- Cd5HgSe4Te2 (space group Cm), neutral Cd-on-Te antisite (next to 4 Cd), 36-atom cell: hybrid DFT (HSE06) average nearest-neighbor outward relaxation at the defect site 0.009 Å, largest host-atom relaxation distance 0.777 Å
- Ti3CrPt12 (space group P4/mmm, #123), neutral vacancy on the Pt sublattice (VPt) (site 3 of 5), supercell of 32 atoms: DFT (r2SCAN) average nearest-neighbor outward relaxation at the defect site -0.039 Å, largest host-atom relaxation distance 0.068 Å
- Mg3Sn2ZnO6 (space group Pm, #6), neutral vacancy on the O sublattice (VO) (next to 4 Mg), supercell of 24 atoms: r2SCAN+D3(BJ) average nearest-neighbor outward relaxation at the defect site 0.065 Å, largest host-atom relaxation distance 0.160 Å
- Ni3AgAl4 (space group P4/mmm, #123), neutral vacancy on the Ni sublattice (VNi) (site 2 of 2), supercell of 32 atoms: DFT (r2SCAN) average nearest-neighbor outward relaxation at the defect site -0.064 Å, largest host-atom relaxation distance 0.100 Å
- Mg3Ag3Sn (space group P6_3/m, #176), neutral vacancy on the Sn sublattice (VSn), supercell of 28 atoms: DFT (r2SCAN) average nearest-neighbor outward relaxation at the defect site -0.068 Å, largest host-atom relaxation distance 0.110 Å
- TiTe (space group P4/nmm, #129), neutral vacancy on the Ti sublattice (VTi), supercell of 32 atoms: r2SCAN+D3(BJ) average nearest-neighbor outward relaxation at the defect site -0.024 Å, largest host-atom relaxation distance 0.190 Å
- Si5Ge3Sn2 (space group Cm), neutral Si vacancy (site 1 of 5), 30-atom cell: DFT (r2SCAN) average nearest-neighbor outward relaxation at the defect site -0.438 Å, largest host-atom relaxation distance 1.949 Å
- Na2ScTlCl6 (space group R3, #146), neutral Sc on the Tl site (ScTl), supercell of 40 atoms: DFT (r2SCAN) average nearest-neighbor outward relaxation at the defect site -0.482 Å, largest host-atom relaxation distance 0.565 Å
- Ga7P3As2Sb2 (space group P1, #1), neutral vacancy on the Ga sublattice (VGa) (site 1 of 7), supercell of 28 atoms: DFT (r2SCAN) average nearest-neighbor outward relaxation at the defect site -0.327 Å, largest host-atom relaxation distance 0.497 Å
- Ru8GeSi7 (space group P4/mmm, #123), neutral Ge on the Si site (GeSi) (site 1 of 5), supercell of 32 atoms: DFT (r2SCAN) average nearest-neighbor outward relaxation at the defect site 0.024 Å, largest host-atom relaxation distance 0.025 Å
- W2STe3 (space group Pmn21), neutral W vacancy (next to 6 Te), 24-atom cell: r2SCAN+rVV10 average nearest-neighbor outward relaxation at the defect site -0.076 Å, largest host-atom relaxation distance 0.352 Å
- Zr4TiNbN6 (space group P3m1, #156), neutral vacancy on the N sublattice (VN) (site 5 of 6), supercell of 48 atoms: DFT (r2SCAN) average nearest-neighbor outward relaxation at the defect site -0.006 Å, largest host-atom relaxation distance 0.040 Å
- SnSi3C2Ge2 (space group Pm, #6), neutral vacancy on the Si sublattice (VSi) (site 5 of 6), supercell of 32 atoms: DFT (r2SCAN) (remark: doubtful: the result may have an error that comes from the set-up or the analysis) average nearest-neighbor outward relaxation at the defect site 0.458 Å
- Ba2Ag2AsSb (space group P-6m2, #187), neutral vacancy on the Ba sublattice (VBa), supercell of 24 atoms: DFT (r2SCAN) average nearest-neighbor outward relaxation at the defect site -0.033 Å, largest host-atom relaxation distance 0.173 Å
- Mn6GeSi (space group P4/mmm), neutral Ge-on-Mn antisite (next to 8 Mn and 4 Si), 32-atom cell: DFT (r2SCAN) (remark: doubtful: the cells may be in different spin or electronic states, so their differences needn't come from the stated change) average nearest-neighbor outward relaxation at the defect site 0.006 Å, largest host-atom relaxation distance 0.127 Å
- AuSn4Sb3 (space group Pmn21), neutral Sn vacancy (site 2 of 3), 32-atom cell: DFT (PBEsol) (remark: doubtful: a label or description may not fit the structure that was computed) average nearest-neighbor outward relaxation at the defect site -0.784 Å, largest host-atom relaxation distance 2.094 Å
- Ge6SSe4Te (space group P1, #1), neutral Se on the Ge site (SeGe) (site 6 of 6), supercell of 24 atoms: DFT (PBEsol) average nearest-neighbor outward relaxation at the defect site 0.120 Å, largest host-atom relaxation distance 0.356 Å
- Mn2Fe3Co2Ni3 (space group Pm, #6), neutral vacancy on the Mn sublattice (VMn) (next to 2 Co, 1 Fe, 3 Mn and 6 Ni), supercell of 30 atoms: DFT (PBEsol) (remark: doubtful) average nearest-neighbor outward relaxation at the defect site -0.028 Å, largest host-atom relaxation distance 0.126 Å
- Sc2Zn2O5 (space group P-3m1), neutral Zn vacancy, 36-atom cell: DFT (r2SCAN) average nearest-neighbor outward relaxation at the defect site 0.144 Å, largest host-atom relaxation distance 0.163 Å
- Ti4ZnInN2 (space group P-6m2, #187), neutral vacancy on the In sublattice (VIn), supercell of 32 atoms: DFT (r2SCAN) average nearest-neighbor outward relaxation at the defect site -0.011 Å, largest host-atom relaxation distance 0.056 Å
- CaAgF3 (space group R3c), neutral Ca vacancy, 30-atom cell: DFT (r2SCAN) average nearest-neighbor outward relaxation at the defect site 0.350 Å, largest host-atom relaxation distance 0.752 Å
- Fe4Pt5Ni4 (space group P-1, #2), neutral vacancy on the Fe sublattice (VFe), supercell of 26 atoms: DFT (r2SCAN) average nearest-neighbor outward relaxation at the defect site -0.019 Å, largest host-atom relaxation distance 0.093 Å
- KFeSSe (space group P2, #3), neutral vacancy on the Fe sublattice (VFe) (site 1 of 2), supercell of 32 atoms: DFT (r2SCAN) average nearest-neighbor outward relaxation at the defect site -0.167 Å, largest host-atom relaxation distance 0.740 Å
- Pb4SSe3 (space group P4/mmm, #123), neutral vacancy on the Se sublattice (VSe) (site 1 of 2), supercell of 32 atoms: DFT (r2SCAN) average nearest-neighbor outward relaxation at the defect site -0.108 Å, largest host-atom relaxation distance 0.399 Å
- SrYCr2O8 (space group I-4m2, #119), neutral vacancy on the Cr sublattice (VCr) (site 1 of 2), supercell of 36 atoms: DFT (PBEsol) average nearest-neighbor outward relaxation at the defect site 0.205 Å, largest host-atom relaxation distance 1.101 Å
- NaBa4CuC2O10 (space group I-42m, #121), neutral vacancy on the O sublattice (VO) (site 1 of 3), supercell of 36 atoms: hybrid DFT (HSE06) average nearest-neighbor outward relaxation at the defect site -0.317 Å, largest host-atom relaxation distance 0.317 Å
- Sn3GeSi10 (space group R3m), neutral Si vacancy (site 4 of 10), 42-atom cell: DFT (r2SCAN) (remark: doubtful: a label or description may not fit the structure that was computed) average nearest-neighbor outward relaxation at the defect site -0.548 Å
- Y2PtSi (space group Amm2), neutral Si vacancy, 24-atom cell: DFT (r2SCAN) (remark: doubtful: the result may have an error that comes from the set-up or the analysis) average nearest-neighbor outward relaxation at the defect site 0.066 Å
- NaIrS2 (space group R-3m, #166), neutral vacancy on the Na sublattice (VNa), supercell of 28 atoms: DFT (r2SCAN) average nearest-neighbor outward relaxation at the defect site 0.006 Å, largest host-atom relaxation distance 0.085 Å
- CrAu3 (space group I4/mmm), neutral Au-on-Cr antisite, 32-atom cell: DFT (PBEsol) average nearest-neighbor outward relaxation at the defect site 0.025 Å, largest host-atom relaxation distance 0.043 Å
- FrTl2F7 (space group Cmmm, #65), neutral vacancy on the Tl sublattice (VTl), supercell of 30 atoms: DFT (r2SCAN) average nearest-neighbor outward relaxation at the defect site 0.021 Å, largest host-atom relaxation distance 0.659 Å
- CsCuZnSe2 (space group Cmme, #67), neutral vacancy on the Zn sublattice (VZn), supercell of 30 atoms: DFT (r2SCAN) average nearest-neighbor outward relaxation at the defect site 0.145 Å, largest host-atom relaxation distance 1.075 Å